Relaxed structures from a DFT study of C2H5 adsorbed on Rh(111) precovered with 5.0 I per nm²

They can include metastable forms and reference structures, such as a clean host or a free molecule. Learned potentials proposed many of the starting structures, and made any amorphous part.

A slab (C2H5I5Rh64), relaxed in rev-vdW-DF2 with the first 32 atoms held:
76
Lattice="10.7803 0 0 -5.3901 9.336 0 0 0 25" pbc="T T F"
Rh 0 1.556 6
Rh 2.695 1.556 6
Rh 5.39 1.556 6
Rh 8.085 1.556 6
Rh -1.347 3.89 6
Rh 1.347 3.89 6
Rh 4.043 3.89 6
Rh 6.738 3.89 6
Rh -2.695 6.224 6
Rh 0 6.224 6
Rh 2.695 6.224 6
Rh 5.39 6.224 6
Rh -4.043 8.558 6
Rh -1.348 8.558 6
Rh 1.348 8.558 6
Rh 4.043 8.558 6
Rh 1.347 0.778 8.2
Rh 4.043 0.778 8.2
Rh 6.738 0.778 8.2
Rh 9.433 0.778 8.2
Rh 0 3.112 8.2
Rh 2.695 3.112 8.2
Rh 5.39 3.112 8.2
Rh 8.085 3.112 8.2
Rh -1.347 5.446 8.2
Rh 1.347 5.446 8.2
Rh 4.043 5.446 8.2
Rh 6.738 5.446 8.2
Rh -2.695 7.78 8.2
Rh 0 7.78 8.2
Rh 2.695 7.78 8.2
Rh 5.39 7.78 8.2
Rh 8.08 0.005 10.372
Rh 10.775 0.005 10.368
Rh -1.345 2.337 10.375
Rh 1.343 2.341 10.361
Rh 4.032 2.332 10.379
Rh 6.734 2.345 10.375
Rh -0.009 4.678 10.389
Rh 2.69 4.678 10.392
Rh 5.389 4.665 10.372
Rh 8.081 4.666 10.372
Rh -4.045 7.011 10.374
Rh -1.348 6.992 10.389
Rh 1.334 6.997 10.387
Rh 4.038 7.002 10.37
Rh -2.692 9.335 10.361
Rh 0.012 9.333 10.388
Rh 8.077 1.547 12.547
Rh -0.017 1.577 12.541
Rh 2.702 1.568 12.543
Rh 1.333 3.923 12.521
Rh 6.726 3.891 12.536
Rh 5.364 6.233 12.533
Rh -4.036 8.543 12.535
Rh -1.334 8.547 12.516
Rh 4.062 8.574 12.515
Rh 5.375 1.532 12.568
Rh -1.328 3.897 12.553
Rh 4.003 3.895 12.569
Rh -2.69 6.246 12.553
Rh 2.679 6.192 12.563
Rh 1.318 8.572 12.558
Rh -0.043 6.233 12.709
I 1.315 0.755 14.726
I 2.844 7.815 14.71
I 4.7 2.706 14.845
I 8.676 2.713 14.847
I 6.668 6.071 14.815
C -0.289 6.244 14.805
H -1.027 5.458 15.012
H -1.664 7.918 15.092
H 0.692 5.883 15.155
H 0.039 8.352 15.343
C -0.696 7.546 15.471
H -0.828 7.387 16.56

A slab (C2H5I5Rh64), relaxed in rev-vdW-DF2 with the first 32 atoms held:
76
Lattice="10.7803 0 0 -5.3901 9.336 0 0 0 25" pbc="T T F"
Rh 0 1.556 6
Rh 2.695 1.556 6
Rh 5.39 1.556 6
Rh 8.085 1.556 6
Rh -1.347 3.89 6
Rh 1.347 3.89 6
Rh 4.043 3.89 6
Rh 6.738 3.89 6
Rh -2.695 6.224 6
Rh 0 6.224 6
Rh 2.695 6.224 6
Rh 5.39 6.224 6
Rh -4.043 8.558 6
Rh -1.348 8.558 6
Rh 1.348 8.558 6
Rh 4.043 8.558 6
Rh 1.347 0.778 8.2
Rh 4.043 0.778 8.2
Rh 6.738 0.778 8.2
Rh 9.433 0.778 8.2
Rh 0 3.112 8.2
Rh 2.695 3.112 8.2
Rh 5.39 3.112 8.2
Rh 8.085 3.112 8.2
Rh -1.347 5.446 8.2
Rh 1.347 5.446 8.2
Rh 4.043 5.446 8.2
Rh 6.738 5.446 8.2
Rh -2.695 7.78 8.2
Rh 0 7.78 8.2
Rh 2.695 7.78 8.2
Rh 5.39 7.78 8.2
Rh 2.691 0.003 10.361
Rh 10.776 0.004 10.371
Rh -1.347 2.336 10.371
Rh 1.343 2.347 10.377
Rh 4.039 2.334 10.375
Rh 6.734 2.342 10.365
Rh -2.682 4.671 10.374
Rh 0 4.685 10.395
Rh 2.678 4.671 10.359
Rh 5.385 4.669 10.36
Rh -4.044 7.007 10.373
Rh -1.339 7.001 10.406
Rh 1.342 7.006 10.407
Rh 4.035 6.997 10.384
Rh -0.008 9.329 10.368
Rh 2.687 9.333 10.359
Rh -0.017 1.534 12.545
Rh 2.693 1.566 12.538
Rh 5.359 1.585 12.517
Rh 8.1 1.562 12.526
Rh 4.047 3.883 12.534
Rh 6.73 3.878 12.535
Rh -2.674 6.222 12.533
Rh 5.358 6.257 12.539
Rh 4.039 8.548 12.516
Rh -4.078 8.568 12.55
Rh -1.348 3.888 12.561
Rh 1.351 3.911 12.554
Rh 2.682 6.251 12.579
Rh 1.343 8.538 12.558
Rh -1.354 8.552 12.574
Rh -0.017 6.261 12.74
I 2.63 0.034 14.745
I 6.682 0.899 14.684
I 2.857 4.63 14.748
I 6.686 5.431 14.716
C -0.301 6.215 14.843
I -0.657 2.593 14.863
H -0.023 5.17 15.021
H -1.386 6.298 14.981
H 1.48 7.246 15.625
C 0.409 7.114 15.834
H -0.054 8.107 15.893
H 0.324 6.658 16.84

A slab (C2H5I5Rh64), relaxed in rev-vdW-DF2 with the first 32 atoms held:
76
Lattice="10.7803 0 0 -5.3901 9.336 0 0 0 25" pbc="T T F"
Rh 0 1.556 6
Rh 2.695 1.556 6
Rh 5.39 1.556 6
Rh 8.085 1.556 6
Rh -1.347 3.89 6
Rh 1.347 3.89 6
Rh 4.043 3.89 6
Rh 6.738 3.89 6
Rh -2.695 6.224 6
Rh 0 6.224 6
Rh 2.695 6.224 6
Rh 5.39 6.224 6
Rh -4.043 8.558 6
Rh -1.348 8.558 6
Rh 1.348 8.558 6
Rh 4.043 8.558 6
Rh 1.347 0.778 8.2
Rh 4.043 0.778 8.2
Rh 6.738 0.778 8.2
Rh 9.433 0.778 8.2
Rh 0 3.112 8.2
Rh 2.695 3.112 8.2
Rh 5.39 3.112 8.2
Rh 8.085 3.112 8.2
Rh -1.347 5.446 8.2
Rh 1.347 5.446 8.2
Rh 4.043 5.446 8.2
Rh 6.738 5.446 8.2
Rh -2.695 7.78 8.2
Rh 0 7.78 8.2
Rh 2.695 7.78 8.2
Rh 5.39 7.78 8.2
Rh 2.694 0.001 10.375
Rh 10.773 0.001 10.37
Rh 1.344 2.34 10.358
Rh 4.045 2.329 10.37
Rh 6.732 2.337 10.364
Rh 9.426 2.34 10.38
Rh -2.693 4.681 10.36
Rh 0 4.675 10.402
Rh 2.685 4.678 10.364
Rh 5.384 4.667 10.377
Rh -4.033 6.999 10.376
Rh -1.345 6.993 10.401
Rh 1.333 6.997 10.401
Rh 4.04 7.003 10.357
Rh -0.009 9.32 10.377
Rh 2.691 9.332 10.372
Rh 2.684 1.544 12.542
Rh -0.02 1.566 12.514
Rh 5.375 1.566 12.54
Rh 8.121 1.557 12.541
Rh 1.321 3.897 12.539
Rh 4.07 3.902 12.527
Rh 6.714 3.884 12.527
Rh 2.694 6.236 12.545
Rh 5.394 6.216 12.54
Rh 1.323 8.525 12.545
Rh -4.065 8.583 12.524
Rh -1.335 3.881 12.57
Rh -2.683 6.208 12.568
Rh -1.351 8.551 12.578
Rh 4.057 8.579 12.553
Rh 0.029 6.219 12.758
I 6.736 0.78 14.707
I 2.77 3.189 14.723
I 7.957 4.522 14.748
C 0.437 5.93 14.828
I 4.203 7.077 14.76
I -2.827 8.642 14.818
H 1.53 6.015 14.872
H 0.181 4.869 14.972
H 0.025 7.837 15.826
C -0.165 6.761 15.94
H -1.249 6.616 16.046
H 0.298 6.446 16.895

A slab (C2H5I5Rh64), relaxed in rev-vdW-DF2 with the first 32 atoms held:
76
Lattice="10.7803 0 0 -5.3901 9.336 0 0 0 25" pbc="T T F"
Rh 0 1.556 6
Rh 2.695 1.556 6
Rh 5.39 1.556 6
Rh 8.085 1.556 6
Rh -1.347 3.89 6
Rh 1.347 3.89 6
Rh 4.043 3.89 6
Rh 6.738 3.89 6
Rh -2.695 6.224 6
Rh 0 6.224 6
Rh 2.695 6.224 6
Rh 5.39 6.224 6
Rh -4.043 8.558 6
Rh -1.348 8.558 6
Rh 1.348 8.558 6
Rh 4.043 8.558 6
Rh 1.347 0.778 8.2
Rh 4.043 0.778 8.2
Rh 6.738 0.778 8.2
Rh 9.433 0.778 8.2
Rh 0 3.112 8.2
Rh 2.695 3.112 8.2
Rh 5.39 3.112 8.2
Rh 8.085 3.112 8.2
Rh -1.347 5.446 8.2
Rh 1.347 5.446 8.2
Rh 4.043 5.446 8.2
Rh 6.738 5.446 8.2
Rh -2.695 7.78 8.2
Rh 0 7.78 8.2
Rh 2.695 7.78 8.2
Rh 5.39 7.78 8.2
Rh 2.693 0.003 10.356
Rh 10.773 0.001 10.375
Rh -1.347 2.336 10.358
Rh 1.34 2.34 10.374
Rh 4.034 2.331 10.361
Rh 6.734 2.335 10.375
Rh -2.687 4.671 10.366
Rh -0.002 4.678 10.406
Rh 2.681 4.678 10.378
Rh 5.383 4.663 10.368
Rh -4.043 7.003 10.368
Rh -1.348 6.995 10.413
Rh 1.329 6.994 10.387
Rh 4.036 6.998 10.37
Rh 0 9.317 10.382
Rh 2.683 9.334 10.369
Rh -0.008 1.553 12.546
Rh 2.7 1.552 12.526
Rh 5.397 1.553 12.509
Rh -1.341 3.894 12.543
Rh 4.052 3.88 12.544
Rh 6.713 3.854 12.54
Rh 5.368 6.235 12.533
Rh -4.074 8.552 12.528
Rh 4.064 8.567 12.516
Rh 8.051 1.56 12.556
Rh 1.351 3.909 12.561
Rh -2.679 6.219 12.55
Rh 2.679 6.214 12.551
Rh -1.347 8.559 12.585
Rh 1.3 8.576 12.566
Rh -0.042 6.237 12.743
I 2.542 0.016 14.706
I 9.439 2.283 14.745
I 6.673 5.416 14.719
I 2.79 7.911 14.714
C -0.143 5.974 14.846
I 2.823 3.829 14.867
H -0.755 5.073 14.981
H 0.902 5.693 15.023
H -0.149 8.029 15.64
C -0.567 7.032 15.843
H -1.659 7.124 15.903
H -0.214 6.726 16.847
